DFT results

With PBEsol, we obtain for a neutral Bi-on-Sc antisite (site 2 of 3) in Sc5BiTe4 in Immm (30-atom cell, from the pure elements) a defect formation energy of 2.65 eV. With vdW-DF3-opt2, we obtain for a neutral Al-on-Cu antisite (site 1 of 2) in Cu3AlS4 in I-42m (40-atom cell, from the pure elements) (remark: doubtful: it includes the strain energy of another functional's geometry) a defect formation energy of -2.45 eV. Calculations on a neutral Sn vacancy (site 2 of 2) in a sheet of HfNbSn2S8 (36-atom cell, from the pure elements) with r2SCAN yield a defect formation energy of 3.53 eV. Calculations on the neutral Pt vacancy (VPt) (site 2 of 3) in Mg2Pt5Sb in Pbam (32-atom cell, from the pure elements) with r2SCAN yield a defect formation energy of 1.01 eV. With optB86b-vdW, we obtain for the neutral La vacancy (VLa) (next to 3 Bi and 3 Te) in La8Bi3Te4Se in R-3m (32-atom cell, from the pure elements) (remark: doubtful: it includes the strain energy of another functional's geometry) a defect formation energy of 2.51 eV. With r2SCAN+SOC, we obtain for a neutral Hf antisite on the Ti site (HfTi) (next to 1 Hf, 6 In and 5 Ti) in Hf2Ti4In3 in C2/m (27-atom cell, from the pure elements) (remark: doubtful: it includes the strain energy of another functional's geometry) a defect formation energy of -0.02 eV. Calculations on a neutral Zr antisite on the Cu site (ZrCu) (next to 1 Cu, 2 S, 2 Te and 2 Zr) in Cu2ZrSTe2 in P-1 (24-atom cell, from the pure elements) with PBEsol (remark: doubtful) yield a defect formation energy of -0.09 eV. With r2SCAN, we obtain for a neutral Sc vacancy (14-fold site) in Sc4Cu2GaAl in R-3m (32-atom cell, from the pure elements) a defect formation energy of 2.36 eV. With N12, we obtain for the neutral Zr vacancy (VZr) (site 5 of 5) in HfZr5NbN7 in R3m (42-atom cell, from the pure elements) (remark: doubtful: it includes the strain energy of another functional's geometry) a defect formation energy of 3.51 eV. With r2SCAN+rVV10, we obtain for a neutral Pb vacancy (site 2 of 4) in Pb8S4Se3Te in P-1 (32-atom cell, from the pure elements) a defect formation energy of 2.47 eV. With MACE-MPA-0 (machine-learned potential), we obtain for the neutral Zr vacancy (VZr) in ZrTa4C5 in I4/mmm (50-atom cell, from the pure elements) a defect formation energy of 5.62 eV. With MACE-MPA-0 (machine-learned potential), we obtain for a neutral Se antisite on the S site (SeS) in Pb8S3SeTe4 in R-3m (32-atom cell, from the pure elements) a defect formation energy of -0.10 eV. With SevenNet-0 (machine-learned potential), we obtain for a neutral Al antisite on the Ga site (AlGa) (site 4 of 4) in Ga2Al2N3As in Cm (32-atom cell, from the pure elements) a defect formation energy of -1.25 eV. With SevenNet-l3i5 (machine-learned potential), we obtain for a neutral Ga antisite on the P site (GaP) in Ga3AlPAs3 in Pmm2 (32-atom cell, from the pure elements) a defect formation energy of 2.12 eV. Calculations on the neutral Ge vacancy (VGe) in CaPdRhGe2 in I-4m2 (25-atom cell, from the pure elements) with PET-MAD-S 1.6 (machine-learned potential) yield a defect formation energy of 1.82 eV. Calculations on a neutral Mo interstitial (Mo_{i}) in MoPt2Si3 in Pmc21 (24-atom cell, from the pure elements) with HSE06 (remark: doubtful: it includes the strain energy of another functional's geometry) yield a defect formation energy of 4.21 eV. Calculations on a neutral Mg antisite on the In site (MgIn) in Mg2Ni3In in P63/mmc (36-atom cell, from the pure elements) with LDA (remark: doubtful: it includes the strain energy of another functional's geometry) yield a defect formation energy of 0.64 eV. Calculations on a neutral H interstitial (H_{i}) in PtZn3 in Pm-3m (32-atom cell, Pt-rich) with HSE06 (remark: doubtful: it includes the strain energy of another functional's geometry) yield a defect formation energy of 0.86 eV. With LDA, we obtain for the neutral Y vacancy (VY) in Y2CoNiB2N2 in P-4m2 (32-atom cell, from the pure elements) (remark: doubtful: it includes the strain energy of another functional's geometry) a defect formation energy of 5.58 eV. Calculations on a neutral Ir-on-Hf antisite (14-fold site) in Hf6IrSb2 in P31m (27-atom cell, from the pure elements) with r2SCAN yield a defect formation energy of 1.13 eV. Calculations on the neutral O vacancy (VO) (next to 2 Ti) in Ba3Ti2SnO9 in P-3m1 (30-atom cell, from the pure elements) with HSE06 (remark: doubtful: it includes the strain energy of another functional's geometry) yield a defect formation energy of 6.08 eV. Calculations on the neutral Co vacancy (VCo) (next to 11 Co and 1 Ni) in MnFe2Co8Ni in Cmm2 (36-atom cell, from the pure elements) with PBEsol (remark: doubtful) yield a defect formation energy of 2.73 eV. Calculations on a neutral S vacancy (site 1 of 2) in SrCu2GeS4 in P3221 (24-atom cell, from the pure elements) with BEEF-vdW (remark: doubtful: it includes the strain energy of another functional's geometry) yield a defect formation energy of 1.71 eV. With r2SCAN+D4, we obtain for the neutral O vacancy (VO) (site 4 of 4) in MgCd3Zn2O6 in R3 (24-atom cell, from the pure elements) a defect formation energy of 2.89 eV.